Simulation summary

DFT (r2SCAN) predicts that Hf₂TiO₆ (Pbcn) has a shear modulus μ of 74 GPa and a Young modulus of 194 GPa.

hybrid DFT (HSE06) predicts that BaMg₅Sb₄ (P3̄m1) has a calculated E_g (direct) of 1.72 eV.

DFT (r2SCAN) predicts that perovskite GdVO₃ has a ρ_calc of 7.46 g/cc and an E_coh of 6.70 eV/atom. When it is measured, the density is 7.41 g/cm³ (perovskite, from unit-cell volume).

r²SCAN+U predicts that Mg₇NiO₈ (P4/mmm) has a ρ_calc of 3.99 g/cc and an energy relative to competing phases of 1 meV/atom.